Calculated properties

Q: What does r²SCAN+rVV10 give for Cs2Cu2HgCl6 (C2/m)?
A: The Vzz(Cs) is 1.71 ×10²¹ V/m², the Cs quadrupolar asymmetry parameter ηQ is 0.25, the size of the Cs NMR quadrupolar coupling CQ is 0.142 MHz, the highest-frequency Cs NQR line is 0.030 MHz, the Vzz(Cu) is 10.9 ×10²¹ V/m² and the Cu quadrupolar asymmetry parameter ηQ is 0.04.

Task: estimate the r²SCAN result for Ag2PdBa3 (#62).
Answer: Vzz(Pd) 6.67 ×10²¹ V/m², Pd quadrupolar asymmetry parameter ηQ 0.30, size of the Pd NMR quadrupolar coupling CQ 106 MHz and highest-frequency Pd NQR line 31.4 MHz

Task: estimate the r²SCAN result for SnZn2Ba2Si (#187).
Answer: Vzz(Si) -2.39 ×10²¹ V/m² and Si quadrupolar asymmetry parameter ηQ 0.00

Task: estimate the r²SCAN result for CaZrB2O6 (#148).
Answer: Vzz(O) -5.43 ×10²¹ V/m², O quadrupolar asymmetry parameter ηQ 1, size of the O NMR quadrupolar coupling CQ 3.36 MHz and highest-frequency O NQR line 0.889 MHz